First-principles data

Calculations on F on O's site next to Mg on Hf's site in HfO2 (Pca21) (charge 0, spin 1/2, on the O site with 3 Hf at a mean 2.10 Å, about C1 symmetry, nucleus: O with 1 Mg at 2.10 Å and 2 Hf at 2.24 to 2.27 Å, with the most spin) with DD-PBE0 on HSE06 geometries (remark: this charge is never the stable one; the electron may be partly the host's own) yield a ¹⁷O isotropic hyperfine coupling constant of -44.0 MHz, an anisotropic part b of the ¹⁷O hyperfine interaction (A∥ = a_iso + 2b) of -124 MHz, a ¹⁷O NQCC of -14.1 MHz and a Voronoi spin population of the atom of 0.828 electrons.

With DD-PBE0 on HSE06 geometries, we obtain for the lanthanum-gallium pair (La_Al–Ga_Al) in sapphire (alumina) (charge +2, spin 1, about C1 symmetry, nucleus: O with 2 Al at 1.89 to 1.94 Å, 1 Ga at 1.94 Å, 1 O at 2.17 Å and 1 La at 2.23 Å, 2.17 Å from the atom with the most spin) a ¹⁷O isotropic hyperfine coupling constant of -32.8 MHz, an anisotropic part b of the ¹⁷O hyperfine interaction (A∥ = a_iso + 2b) of -23.0 MHz, a ¹⁷O NQCC of -3.80 MHz and a Voronoi spin population of the atom of 0.265 electrons.